{"compound": "aqueous conversion of [Bi(C2H3O2)(H2O)6]²⁺ (dodecahedral, singlet, ligand bound by 2 carboxyl O) to [Bi(C2H3O2)(H2O)5]²⁺ (capped trigonal prismatic, singlet, ligand bound by 2 carboxyl O)", "system": "balanced by liquid water; ligand, in any protonation state: acetate", "method": "LC-ωPBE-D3(BJ)/SMD//B3LYP-D4 with no outer waters", "remark": "not checked against measurements", "ΔG°(25 °C) [kJ/mol]": -1.3}
{"compound": "aqueous conversion of [OsO4(OH)2]²⁻ (distorted octahedral, singlet) to [OsO5]²⁻ (trigonal bipyramidal, singlet)", "system": "water gained or lost referenced to the liquid", "method": "LC-ωPBE-D3(BJ)/SMD//B3LYP-D4 with no outer waters", "remark": "not checked against measurements", "ΔG°(25 °C) [kJ/mol]": -2.1}
{"compound": "aqueous conversion of [Cu(C5H7O2)(OH)(H2O)2] (square pyramidal, doublet, ligand bound by 2 carbonyl O) to [Cu(C5H7O2)(OH)(H2O)] (square planar, doublet, ligand bound by 2 carbonyl O)", "system": "balanced by liquid water; ligand, in any protonation state: acetylacetonate", "method": "LC-ωPBE-D3(BJ)/SMD//B3LYP-D4 with no outer waters", "remark": "not checked against measurements", "ΔG°(25 °C) [kJ/mol]": -8.7}
{"compound": "aqueous conversion of [La(H3SiO4)(H2O)7]²⁺ (square antiprismatic, singlet, ligand bound by 1 O, protonated at O ×3) to [La(H3SiO4)(H2O)5]²⁺ (octahedral, singlet, ligand bound by 1 O, protonated at O ×3)", "system": "balanced by liquid water; ligand, in any protonation state: silicate", "method": "LC-ωPBE-D3(BJ)/SMD//B3LYP-D4 with no outer waters", "remark": "not checked against measurements", "ΔG°(25 °C) [kJ/mol]": 6.9}
{"compound": "aqueous conversion of [Zr(C2H3O2)(OH)3(H2O)2] (distorted octahedral, singlet, ligand bound by 1 carboxyl O) to [Zr(C2H3O2)(OH)3(H2O)] (octahedral, singlet, ligand bound by 2 carboxyl O)", "system": "balanced by liquid water; ligand, in any protonation state: acetate", "method": "LC-ωPBE-D3(BJ)/SMD//B3LYP-D4 with no outer waters", "remark": "not checked against measurements", "ΔG°(25 °C) [kJ/mol]": 0.6}
{"compound": "the aqueous conversion of [Sb(C4H4O6)(OH)(H2O)] (seesaw, singlet, ligand bound by 1 alcohol O and 1 carboxyl O, protonated at alcohol O and carboxyl O) to [Sb(C4H4O6)(OH)] (trigonal pyramidal, singlet, ligand bound by 1 alcohol O and 1 carboxyl O, protonated at alcohol O and carboxyl O)", "system": "balanced by liquid water; ligand, in any protonation state: L-tartrate", "method": "PBE0-D3(BJ)/SMD//B3LYP-D4 with no outer waters", "remark": "not checked against measurements", "ΔG°(25 °C) [kJ/mol]": -1.7}
{"compound": "aqueous conversion of [Cu(C5H5N)(H2O)4]²⁺ (square pyramidal, doublet, ligand bound by 1 ring N) to [Cu(C5H5N)(H2O)5]²⁺ (octahedral, doublet, ligand bound by 1 ring N)", "system": "balanced by liquid water; ligand, in any protonation state: pyridine", "method": "LC-ωPBE-D3(BJ)/SMD//B3LYP-D4 with no outer waters", "remark": "not checked against measurements", "ΔG°(25 °C) [kJ/mol]": 7.8}
{"compound": "aqueous conversion of [Ce(OH)(H2O)7]²⁺ (dodecahedral, doublet) to [Ce(OH)(H2O)6]²⁺ (pentagonal bipyramidal, doublet)", "system": "water gained or lost referenced to the liquid", "method": "PBE0-D3(BJ)/SMD//B3LYP-D4 with no outer waters", "remark": "not checked against measurements", "ΔG°(25 °C) [kJ/mol]": -3.7}
{"compound": "aqueous conversion of [Ge(C4H4O6)(OH)2(H2O)] (trigonal bipyramidal, singlet, ligand bound by 1 alcohol O and 1 carboxyl O, protonated at alcohol O and carboxyl O) to [Ge(C4H5O6)(OH)3] (tetrahedral, singlet, ligand bound by 1 alcohol O, protonated at alcohol O and carboxyl O ×2)", "system": "balanced by liquid water; ligand, in any protonation state: L-tartrate", "method": "ωB97M-V/SMD//B3LYP-D4 with no outer waters", "remark": "not checked against measurements", "ΔG°(25 °C) [kJ/mol]": 12.0}
{"compound": "aqueous conversion of [Zn(CH4N2S)(H2O)5]²⁺ (octahedral, singlet, ligand bound by 1 S) to [Zn(CH4N2S)(H2O)4]²⁺ (trigonal bipyramidal, singlet, ligand bound by 1 S)", "system": "balanced by liquid water; ligand, in any protonation state: thiourea", "method": "PBE0-D3(BJ)/SMD//B3LYP-D4 with no outer waters", "remark": "not checked against measurements", "ΔG°(25 °C) [kJ/mol]": -1.7}
{"compound": "aqueous conversion of [Ni(C2H6NO)(H2O)4]⁺ (octahedral, triplet, ligand bound by 1 alcohol O and 1 amine N) to [Ni(C2H7NO)(OH)(H2O)4]⁺ (octahedral, triplet, ligand bound by 1 amine N, protonated at alcohol O)", "system": "balanced by liquid water; ligand, in any protonation state: ethanolamine", "method": "ωB97M-V/SMD//B3LYP-D4 with 12 explicit outer waters and a learned potential's vibrations", "remark": "not checked against measurements; unsure by about 10 kJ/mol; a structure keeps a stray imaginary mode", "ΔG°(25 °C) [kJ/mol]": 10.0}
{"compound": "the aqueous conversion of [Ag(C3H4N2)(H2O)2]⁺ (T-shaped, singlet, ligand bound by 1 ring N, protonated at ring N) to [Ag(C3H4N2)(H2O)]⁺ (linear, singlet, ligand bound by 1 ring N, protonated at ring N)", "system": "balanced by liquid water; ligand, in any protonation state: imidazole", "method": "ωB97M-V/SMD//B3LYP-D4 with 12 explicit outer waters and a learned potential's vibrations", "remark": "not checked against measurements; unsure by about 10 kJ/mol", "ΔG°(25 °C) [kJ/mol]": 17.0}
{"compound": "aqueous conversion of [Fe(NH3)2(H2O)4]²⁺ (octahedral, quintet) to [Fe(NH3)2(H2O)3]²⁺ (trigonal bipyramidal, quintet)", "system": "water gained or lost referenced to the liquid", "method": "LC-ωPBE-D3(BJ)/SMD//B3LYP-D4 with no outer waters", "remark": "not checked against measurements", "ΔG°(25 °C) [kJ/mol]": 2.1}
{"compound": "the aqueous conversion of [TiCl(OH)4(H2O)]⁻ (octahedral, singlet) to [TiOCl(OH)2(H2O)2]⁻ (octahedral, singlet)", "system": "balanced by liquid water", "method": "ωB97M-V/SMD//B3LYP-D4 with 12 explicit outer waters and a learned potential's vibrations", "remark": "not checked against measurements; unsure by about 10 kJ/mol", "ΔG°(25 °C) [kJ/mol]": 3.0}
{"compound": "aqueous conversion of [La(OH)(H2O)7]²⁺ (dodecahedral, singlet) to [La(OH)(H2O)5]²⁺ (octahedral, singlet)", "system": "water gained or lost referenced to the liquid", "method": "LC-ωPBE-D3(BJ)/SMD//B3LYP-D4 with no outer waters", "remark": "not checked against measurements", "ΔG°(25 °C) [kJ/mol]": 2.1}
{"compound": "aqueous conversion of [SnCl(OH)(H2O)2] (seesaw, singlet) to [SnCl(OH)] (bent, singlet)", "system": "water gained or lost referenced to the liquid", "method": "LC-ωPBE-D3(BJ)/SMD//B3LYP-D4 with no outer waters", "remark": "not checked against measurements", "ΔG°(25 °C) [kJ/mol]": 7.3}